Formula  Space group  System  Theory  Remark  Principal ²⁷Al hyperfine coupling of smallest magnitude [MHz]  Principal ²⁷Al hyperfine coupling of second-largest magnitude [MHz]  Largest-magnitude principal component of A(²⁷Al) [MHz]
wurtzite AlN  -  K atom occupying an Al lattice site, charge -1, spin 1/2, about Cs symmetry, nucleus: Al with 4 N at 1.86 to 1.89 Å, 1.88 Å from the atom with the most spin, mean of 2 alike  HSE  the isotropic part lacks core polarization  -26.2  -28.1  -28.7
α-Al2O3  R-3c, no. 167  H–Zr complex (H_i–Zr_Al), charge +1, spin 1/2, about C1 symmetry, nucleus: Al with 6 O at 1.83 to 2.04 Å, 3.36 Å from the atom with the most spin  HSE  this charge is never the stable one; the isotropic part lacks core polarization  6.90  7.06  11.3